1. monoclinic HfSiO₄ (001) (P2₁/c), slab thickness = 7.5 Å: SevenNet-l3i5 (machine-learned potential) specific surface energy 1.1 J/m^2
2. orthorhombic MgSiN₂ (010), slab thickness = 9.7 Å: HSE06@PBE electron affinity 2.3 eV
3. Hf4ZrSe10 (C2/m): HSE06@PBE calculated lowest direct band-gap energy E_dir 1.321 eV
4. rock salt ZnO (Fm-3m), antimony on the zinc site, on 1 of 27 sublattice sites: DFT-PBEsol (remark: doubtful: it includes the strain energy of another functional's geometry) ΔE_sub 2.9 eV
5. tetragonal CeNi₂GaAs (I4mm): DFT-PBEsol elastic modulus C11 197.0 GPa, elastic modulus C12 83.92 GPa, elastic modulus C13 105.5 GPa, elastic modulus C33 180.1 GPa, elastic modulus C44 -13.32 GPa
6. tetragonal Y₂ScInN₄ (P4mm): PET-OMat-S (machine-learned potential) E_f -1.3 eV atom⁻¹
7. monoclinic InGa₅As₆ (Pm): DFT-PBEsol shear modulus (VRH average) 39.01 GPa, aggregate Young's modulus Y (VRH) 97.79 GPa
8. InGaNAs (P3m1): PET-OMat-S (machine-learned potential) lowest zone-centre optic mode frequency (negative when imaginary) 63.74 1/cm
9. orthorhombic ZrTi₂N₃ (010) (Immm), slab thickness = 8.7 Å: DFT-PBEsol calculated energy band gap 0.0 eV
10. tetragonal IrGa₃ (P4₂/mnm), manganese on the iridium site, 25% Mn doping: DFT-PBEsol DOS near E_F (about ±0.4 eV) 0.311 states/eV per atom
11. alpha-cristobalite GeO2 (P41212), Bi substituting for Ge, 1 in 8: RPBE (remark: doubtful: it includes the strain energy of another functional's geometry) ΔE_sub 2.9 eV
12. GaAl3N4 (Pmn21), neutral Al vacancy (site 2 of 3), 32-atom cell, from the pure elements: MACE-MPA-0 (machine-learned potential) E_form 8.0 eV